Calculated properties

## polar orthorhombic (Pca21) HfO2 with Eu on 12.5% of the cation sites and compensating vacancies on 3.12% of the O sites, stress-free, one quasi-random Hf28Eu4O62 cell, single domain, axis 1 the long one and 3 along the polarization as counted from fluorite
LDA results
remark: not checked against measurements
piezoelectric constant d33: -2.0 pm/V
piezoelectric constant d31: 2.6 pm/V
piezoelectric constant d32: -2.9 pm/V
piezoelectric constant d15: 5.3 pm/V
piezoelectric constant d24: 10.4 pm/V
piezoelectric constant d33,f of a clamped film (along c): -2.22 pm/V

## gaseous EtCp⁺, triplet, cation of: ethylcyclopentadienyl radical
ωB97X-D3(BJ) results
remark: a ground state's spin is unsure
zero-point energy: 3.752 eV